Fe$_{2}$O$_{3}$(0001) with a ScB$_{2}$(10$\bar{1}$1) overlayer by r2SCAN+rVV10 (remark: this method failed a lab check: work of separation) -> ideal work of separation 3.01 J/m2
BaMgF$_{4}$(010) with a Sr$_{2}$SnS$_{4}$(010) overlayer by r2SCAN+rVV10 -> ideal work of separation 0.61 J/m2, shortest nearest-neighbour distance across the interface 2.55 Å, interface dipole Δ 0.07 eV